Simulation summary

Compound, Space group, Case, Functional, Remark, Result
pristine Si-terminated (101) surface of MnP-type IrSi, -, "cut with its top layer 0.52 Å above the next (Si) layer, termination variant 1, primitive surface cell", PBEsol + Boltzmann transport, the same calculation in r2SCAN missed its lab check on pure metals, "drift-momentum loss fraction 1 − p on electron scattering (specular = 0) 0.741; surface-scattering contribution to the resistivity–thickness product per surface, thick-film limit, averaged over current directions 23.62 μΩ cm nm; excess resistivity × film thickness per surface, thick-film limit, for current flow along [010] 0.39 μΩ cm nm; excess resistivity × film thickness per surface, thick-film limit, for current flow along [10-1] 47.16 μΩ cm nm; 1 - p, unrelaxed (0 for a specular surface) 0.687; surface-scattering contribution to the resistivity–thickness product per surface, thick-film limit, for fully diffuse scattering (p = 0) 31.89 μΩ cm nm"
SiH2(SH)⁻ + H dissociation channel of electron attachment to an isolated SiH3(SH) molecule, -, -, ωB97M-V//ωB97X-D3(BJ), not checked against measurements, thermochemical threshold at 0 K 2.05 eV
cubic In2O3, -, "Cd incorporated on the In sublattice (Cd_In), charge -1, on the In site with 6 O at 2.13 to 2.23 Å, atom: O with 3 In at 2.11 to 2.17 Å and 1 Cd at 2.35 Å, 2.3 Å from the defect", PBEsol ΔSCF on r2SCAN geometries, such values missed their lab check, binding-energy shift of the O 1s photoemission peak from its position in the defect-free material -0.62 eV
gaseous WF5(OH)⁺, -, "doublet, cation of: pentafluoro(hydroxo)tungsten", ωB97X-D3(BJ), -, ∠(F–W–O)_max 179 deg
Si2CN4, Aea2, Mg on Si's site, DD-RSH-CAM, -, "r_min(Mg–N), charge state q = +4 1.92 Å; off-centre displacement of the Mg atom at charge +4 3.65 Å; r_min(Mg–N), charge state q = -1 1.93 Å; off-centre displacement of the Mg atom at charge -1 0.34 Å; r_min(Mg–N), charge state q = -2 1.95 Å; off-centre displacement of the Mg atom at charge -2 0.21 Å"
gaseous Ti(OMe), -, name: methoxotitanium, ωB97M-V//ωB97X-D3(BJ), not checked against measurements, vertical detachment energy of the anion 0.82 eV
CH3N* on Rh(111), -, -, RPBE//rev-vdW-DF2, the same calculation in rev-vdW-DF2 missed its lab check, "ΔE_f (vs. CH4(g), NH3(g), H2(g)) 1.15 eV"
"GaN(10-10), with one NH2 on each top Ga and one H on each top N", -, "reaction N-H* + MoO2Cl2 → N-MoO2Cl* + HCl (first ligand exchange), 0.99 nm² cell", transition-state theory on r2SCAN+rVV10, this method missed its lab check on barriers; a higher saddle may lie on the way; the products lie above the transition state, log10(k/s⁻¹) from the adsorbed state at 100 °C 4.3; log10(k/s⁻¹) from the adsorbed state at 200 °C 5.9; log10(k/s⁻¹) from the adsorbed state at 300 °C 7.0; log10(k/s⁻¹) from the adsorbed state at 400 °C 7.8